mBEEF gives Ba₃GeS₃O₂ [Cmm2] (remark: doubtful) a mean electron effective mass of 0.76 electron masses.
GGA-PBEsol gives Cd₃PBr₂Cl [Pm] a mean electron effective mass of 0.19 electron masses.
r²SCAN gives BaMnWO₆ [P312] (remark: doubtful) a mean electron effective mass of 2.55 electron masses.
r²SCAN gives BaSrZnP₂ [Cmc2₁] a mean electron effective mass of 0.35 electron masses.
r²SCAN predicts that ZnCN2 [R-3m] has a mean electron effective mass of 0.67 electron masses.
HISS+SOC predicts that BaW₂S₆ [C2/m] (remark: doubtful) has a mean electron effective mass of 0.74 electron masses.
HSE predicts that Ag₂BiGaS₄ [I4̄] (remark: doubtful) has a mean electron effective mass of 0.71 electron masses.
r²SCAN+rVV10 predicts that Ba₂SnO₄ [Pbam] has a mean electron effective mass of 0.40 electron masses.
SCAN+rVV10 predicts that LaPdAs [F-43m] has a mean electron effective mass of 0.45 electron masses.
HSE gives LuBiO₄ [P2/c] a mean electron effective mass of 0.34 electron masses.
r²SCAN gives BeZnTe₂ [Cm] (remark: doubtful) a mean electron effective mass of 0.41 electron masses.
DFT-LDA gives Ca₂MgS₃ [P3̄m1] a mean electron effective mass of 0.40 electron masses.